Simulation summary

formula, space group, case, functional, result
BiSbTe3, R3m, -, r²SCAN+D3(BJ), lattice constant a 4.337 Å; lattice constant c 31.14 Å; density 7.007 g/cm³; mean distance to the nearest neighbour 3.060 Å; mean spacing of the layers 10.38 Å
TaPtS2Se2, -, sheet, PBEsol, lattice constant a 3.468 Å; lattice constant b 5.925 Å; height between the outermost atoms 3.251 Å
PdAg3, Pmmn, -, r2SCAN, lattice constant a 4.703 Å; lattice constant b 5.760 Å; lattice constant c 4.909 Å
Mn3SnC, Pm-3m, "substitutional Ge impurity at the C site, 1 out of 8", r2SCAN, lattice constant a 4.218 Å; mean distance from the doped site to its 6 nearest neighbours 2.316 Å; change in volume per atom 5.342 %